Simulation summary

NaCl-type neptunium nitride(001) surface, 4.8 Å thick layer by hybrid DFT (HSE06) (remark: doubtful: the cells may be in different spin or electronic states, so their differences needn't come from the stated change) -> net spin moment 1.97 μB/atom
Mn-Ru-Ga compound MnRu₃Ga₂ (P2/m, no. 10) by DFT (PBEsol) -> net spin moment 0.41 μB/atom
Mn-Co-Pt-Ga compound MnCoPtGa, (110) surface slab, approximately 8 Å thick, with Ni on the outermost Co sites by hybrid DFT (HSE06) -> net spin moment 1.37 μB/atom
vanadium chromium selenide V₃CrSe₈ (R-3m, no. 166), isolated sheet, 2-layer stack by vdW-DF-C09 -> net spin moment 0.39 μB/atom
Li3SmBi2 (P-3m1) by DFT (r2SCAN) -> net spin moment 0.89 μB/atom
manganese gallium germanide Mn₂GaGe (I4mm, no. 107), (110) surface, 7.7 Å thick layer by HSE03 -> net spin moment 1.92 μB/atom
terbium silver telluride TbAgTe₂ (P-42₁m, no. 113) by HISS (remark: not the ground state) -> net spin moment 1.50 μB/atom
Fe-Co-Sn compound FeCoSn₄ (I422, no. 97), (100) surface, 12.6 Å thick layer by hybrid DFT (HSE06) -> net spin moment 0.60 μB/atom